## α-quartz SiO2(0001) with 9.7 geminal silanols per nm², ordered monolayer of the aminosilane C16H21NSi (O-H* + R-SiMe2(NMe2) → O-SiMe2R* + HNMe2, R = biphenyl-4-yl)
r2SCAN+rVV10 on rev-vdW-DF2 geometries results
remark: this kind of calculation missed its lab check; at one density or more, includes a rearrangement of the surface
grafting density giving the lowest per-molecule energy (of 1.95, 2.44 and 3.25): 1.95 molecules/nm²

## clean Ru(0001), (cyclopentadienyl)trimethoxohafnium adsorbed on a full inhibitor layer of aniline (bound by aniline → C6H6N* + ½ H2; 1.9 per nm²), less one molecule per cell,, 1.57 nm² of surface per supercell
r2SCAN+rVV10 results
remark: not checked against measurements
energy change on adsorption of the intact molecule (negative if bound): -1.94 eV

## a-Al2O3 on a-InGaZnO4, Sn on Ga's site with added H (charge +2; 0.5 Å into the amorphous InGaZnO4 from the interface; nearest its centre are O at 0.9 Å, H at 1.2 Å and Sn at 1.3 Å) in a stack
PBEsol on HSE06 geometries results
remark: atoms' shifts narrowly missed their lab check; one small model of the interface; includes a wider rearrangement of the stack; atoms move off their sites
defect-induced O 1s core-level binding energy shift (initial-state approximation, single atom at 2.8 Å from the defect centre, higher-valued of 2 groups there): 0.02 eV
defect-induced O 1s core-level binding-energy shift without final-state effects, for an individual atom 2.9 Å from the defect centre: 0.06 eV
defect-induced O 1s core-level binding-energy shift without final-state effects, for an individual atom 3.0 Å from the defect centre: 0.41 eV
initial-state Al 2p core-level shift (CLS) in binding energy due to the defect for a single atom at 3.4 Å from its centre (lower in value of 2 inequivalent sites there): -0.19 eV
defect-induced Al 2p core-level binding energy shift (initial-state approximation, single atom at 3.4 Å from the defect centre, higher-valued of 2 groups there): 0.20 eV
defect-induced O 1s core-level binding-energy shift without final-state effects, for an individual atom 3.4 Å from the defect centre: 0.08 eV

## bare amorphous InGaZnO4 surface, etch step HF(g) → F (on 1 Ga) + H (on 1 O) (HF splitting its H-F bond, starting over Ga and O), periodic surface cell, 1.16 nm² in area
r2SCAN+rVV10 results
remark: not checked against measurements; one patch of a glass that a learned potential made; other bonds change too
ΔE_rxn for the same dissociation from isolated reactants to the lowest-energy product located (not necessarily the bonding shown in the equation): -1.96 eV

## Si(110), with one H on each top Si atom, etch step (*Si)SiH3 + H(g) → *Si• + SiH4(g) (H• breaking the last Si-Si back bond; once the site has reacted with 2 H2), 1.25 nm² cell
r2SCAN+rVV10 results
remark: this method missed its lab check on barriers; no saddle was found; semilocal DFT tends to lower or remove radicals' barriers
barrier height above the first point on the reaction path: 0.00 eV
largest forward energy span between any two states of the reaction profile, including desorption: 0.23 eV

## Mo (Im-3m, No. 229), Al on one Mo site paired with F displaced from the center of a second, vacant Mo site, supercell of 108 sites, pair distance 1.91 Å, ideal sites 3.15 Å apart, 4 shared host neighbours, F with 4 neighbouring Mo
DFT-r2SCAN results
change in relaxation volume upon pair formation: 1.3 Å³
greatest distance moved by a host atom: 0.11 Å
q_Bader(Al): 1.23 e
nearest Al–Mo separation: 2.67 Å
off-center displacement of Al: 0.17 Å
q_Bader(F): -0.90 e

## amorphous InGaZnO_x (In/Ga/Zn molar ratio 1/3/2), O atom (bonded to 2 Ga and 1 Zn; 2.90 Å from the defect) at interstitial H (charge -1; as a hydroxyl; nearest metals Ga at 2.4 Å, Zn at 2.6 Å, In at 3.0 Å, Ga at 3.1 Å and Zn at 3.3 Å)
LAK on r2SCAN geometries results
remark: such values missed their lab check; a learned potential made the glass; metals trap two of the electrons, and in HSE06 such forms are almost never as stable as charge +1; includes a lasting rearrangement of the glass
¹⁷O quadrupole coupling C_Q (eQV_zz/h): 4.84 MHz

## reaction of HF2⁻ with Ge(GeH3)3-H (a germanium cluster model) in water that breaks the Ge–H bond, direct reaction in 1 M etchant without forming an adduct, 3 extra explicit solvent waters
ωB97M-V/SMD//B3LYP-D4 results
remark: this method missed its lab check
complexation free energy at 25 °C (reactant complex minus separated reactants): 28.3 kJ/mol
free energy change at 25 °C from the separate reactants to the transition state for Ge-F bond making, Ge-H bond breaking and H transfer: 135.1 kJ/mol
Gibbs free energy of the product complex relative to the separated reactants at 25 °C: 23.0 kJ/mol

## CdTe (F-43m, No. 216), Fe_Cd at the (111) intrinsic stacking fault, net charge +1 e
DFT-r2SCAN results
Bader charge of Fe at the site nearest the fault plane: 0.88 e
shortest interatomic distance from Fe at the site adjacent to the fault plane (closest site): 2.634 Å
Q_Bader(Fe), far from the fault: 0.87 e
nearest-neighbor distance of Fe far from the fault: 2.637 Å

## Ir(111): BHOC(CH3)(CHC(CH3)(O))* -> BOC(CH3)(CHC(CH3)(O))* + H*
RPBE//rev-vdW-DF2 results
remark: not checked against measurements
energy of reaction with all species adsorbed separately: -0.69 eV

## initially bare CoSi2(111), ending in a Si-Co-Si trilayer, after adsorbing 12.8 F per nm², periodic surface cell, 1.10 nm² in area
rev-vdW-DF2//r2SCAN+rVV10 results
remark: a rebuilt layer, which a real surface needn't reach
WF: 6.80 eV
change in surface work function compared with the surface before modification: 1.50 eV

## trivalent silicon center bonded to one Si and two O atoms near the interface in SiO2-covered Si0.75Ge0.25(110) strained to match Si, 1.4 Å into the amorphous SiO2 from interface 1, total charge 0, reaction: Si-H + HF → Si-F + H2
DFT-r2SCAN results
remark: one path at one site in one model; the products have a lower arrangement; not checked against measurements
Ea,rev: 2.07 eV
energy of reaction (final minus initial state): -0.62 eV

## monoclinic HfO2 (P21/c), N on O's site, on the O site with 3 Hf neighbours at a mean 2.08 Å, net spin 1 μB at charge +2 and 0 μB at charge +1, in a metastable form at charge +2
DFT-r2SCAN results
remark: one charge is never the lowest (negative U); the host also self-traps holes; from an extrapolated curve; such barriers missed their lab check, and real ones can be far lower
classical barrier for hole capture at charge state +1 (configuration-coordinate diagram): 0.02 eV
Marcus activation energy for hole capture by the defect in charge state +1: 0.02 eV

## amorphous Si3N4 with 4.3 NH2 and 4.3 NH per 100 Å² of surface, reaction N-H* + SiH3(NiPr2) → N-SiH2(NiPr2)* + H2 (SiH3(NiPr2) = (diisopropylamino)silane), A = 1.16 nm², P = 10 Pa
transition-state theory on ωB97M-V//r2SCAN+rVV10 results
remark: r2SCAN+rVV10 missed its lab check on sticking probabilities; a lower path may exist; its edge-sharing tetrahedra may be unusually reactive; one patch of a glass that a learned potential made; the slab has a lower form; with estimated vibrations
lg(r_net / s⁻¹) per site, competing pathways excluded, T = 150 °C: -11.9
lg(r_net / s⁻¹) per site, competing pathways excluded, T = 250 °C: -10.2
lg(r_net / s⁻¹) per site, competing pathways excluded, T = 350 °C: -9.1
lg(r_net / s⁻¹) per site, competing pathways excluded, T = 450 °C: -8.2

## otherwise H-passivated Ge(110) surface, reaction SnH4(g) → SnH3* + H* (dissociative adsorption) at two bonded surface atoms (bare Ge and bare Ge), slab model with a 1.36 nm² lateral cell
r2SCAN+rVV10 results
new Sn-Ge bond length in the product: 2.63 Å
new H-Ge bond length in the product: 1.54 Å

## O vacancy in amorphous In–Ga–O with a cation ratio In:Ga of 3:1, structure 1, 180 atoms per cell, EF = EC, μ = ½E(O2)
DFT-HSE06 results
remark: a learned potential made the glass; not checked against measurements; corrected for the glass's own relaxation
defect formation energy at the lowest-energy site, q = 0: 2.24 eV